First-principles data

According to mBEEF, Hg on the Au site (next to 2 Au, 2 In and 6 Ni) in InAu2Ni2 (space group C2/c) (sublattice concentration 1/12) (remark: doubtful: it includes the strain energy of another functional's geometry) has a substitution energy of 0.43 eV.
According to r²SCAN, Ge substituting for Ga (site 4 of 4) in Ga2Al2AsSb3 (space group Pm) (1 in 8) (remark: doubtful) has a substitution energy of 1.21 eV.
At the GGA-PBEsol level, Zn substituting for Cd (site 3 of 4) in Cd2SeTe (space group Cm) (1 in 16) shows a substitution energy of 0.00 eV.
At the SevenNet-0 (machine-learned potential) level, a substitutional Ga dopant in alpha-titanium (space group P63/mmc) (sublattice concentration 1/36) shows a substitution energy of -1.47 eV.
At the r2SCAN+rVV10 level, Zn on the Al site in AlPd2Ba (space group R-3m) (sublattice concentration 1/8) shows a substitution energy of 0.58 eV.
According to r²SCAN, Na substituting for Sr (10-fold site) in Sr3TiO5 (space group I4/mcm) (1 in 12) has a substitution energy of 4.15 eV.
At the rMS-RPBEl level, Ta on the Zr site in AgAuZrMg (space group F-43m) (sublattice concentration 1/8) (remark: doubtful: it includes the strain energy of another functional's geometry) shows a substitution energy of 1.73 eV.
At the PET-OMat-S (machine-learned potential) level, Hg on the Zn site in ordered Cd0.75Zn0.25O (space group Pmn21) (sublattice concentration 1/4) shows a substitution energy of 2.60 eV.